First-principles data

| compound | case | functional | E<sub>vac</sub> − E<sub>CBM</sub> [eV] |
|---|---|---|---|
| Cs2Ga2As2O | (110) film, about 8 Å thick (on the ordered crystal's own axes), with Tl for the outermost Cs | DFT-PBEsol | 3.28 |